First-principles data

W(CH3)(CH)* dissociation into W(CH)* and CH3* on W(110)
functional: rev-vdW-DF2
W-C distance in the transition state (breaking bond): 2.93 Å
magnitude of the transition state's imaginary frequency (rigid slab): 140 cm-1
net Bader charge on the adsorbate in the transition state: -1.32 e
zero-point correction to the forward barrier: -0.01 eV